| Formula | Space group | Case | measured | Method | Remark | Result |
|---|---|---|---|---|---|---|
| InTaO4 | Cmmm | neutral O vacancy (next to 1 In and 2 Ta), 24-atom cell | - | DFT (PBEsol) | - | calculated largest Eg near the Fermi energy 1.543 eV; calculated energy gap between occupied and unoccupied states 1.543 eV |
| ScHfPt | Pnma | - | - | r2SCAN meta-GGA | - | N(E) within ~0.4 eV of EF 0.630 states/eV per atom |
| AgBGeO4 (100) | I-4 | 12.1-Å-thick slab | - | DFT (PBEsol) | - | γ_surf 1.23 J m-2 |
| hexagonal Ga2S3 | P6_1 | Bi on the S site (site 3 of 3), on 1 of 18 sublattice sites | - | r2SCAN+D4 | - | net spin magnetic moment per cell 1 μB; max. atomic spin moment ms 0.302 μB |
| MnPdCaGe2 (100) | I-4m2 | 6.2-Å-thick slab | - | HSE06 hybrid DFT | - | calculated band gap Eg 0.00 eV |
| Cu2GeS2Se | Imm2 | Zn on the Cu site, on 1 of 10 sublattice sites | - | r2SCAN meta-GGA | - | N(E) within ~0.4 eV of EF 0.108 states/eV per atom |
| Au2Ba (110) | I4_1/amd | 6.3-Å-thick slab | - | DFT (PBEsol) | - | WF 3.02 eV |
| Ni4La2GeP3 | P4mm | neutral P-on-Ni antisite defect (next to 2 Ge and 2 P), 30-atom host supercell | - | PBEsol+DMFT | - | largest long-lived d-shell local moment in the paramagnetic state 0.043 μB; highest instantaneous on-site magnetic moment of the d electrons 0.984 μB |
| SnGe3Si10 | R3m | - | - | BEEF-vdW | - | N(E) within ~0.4 eV of EF 0.086 states/eV per atom |
| PbBaO2 | Pmc2_1 | - | - | rev-vdW-DF2 | - | calculated band gap Eg 1.62 eV |
| MnAl | Pm-3m | - | MnAl (τ, P4/mmm): ordered moment = 1.94 μB (for Mn) | DFT-LDA | - | N(E) within ~0.4 eV of EF 1.015 states/eV per atom; spin polarisation of the electronic states near the Fermi level -73.86 %; max. atomic spin moment ms 1.721 μB |
| Al4Co3Mn | P4/mmm | - | - | DFT (PBEsol) | without LO-TO splitting | highest-frequency Γ mode without LO–TO splitting 411 cm^-1 |
| Sn5In4 | I4/mmm | neutral In vacancy, 27-atom host supercell | - | r2SCAN+rVV10 | - | N(E) within ~0.4 eV of EF 0.451 states/eV per atom |
| In2ZnPdPt2Hf3 (010) | Amm2 | 12.9-Å-thick slab | - | r2SCAN meta-GGA | - | WF 4.30 eV |
| Cd2Ge2PBi3 | C2 | - | - | PET-OMat-S (machine-learned potential) | - | E_form 0.11 eV/atom |
| Mg6RhAg | I4/mmm | - | - | HSE06 hybrid DFT | - | calculated band gap Eg 0.00 eV |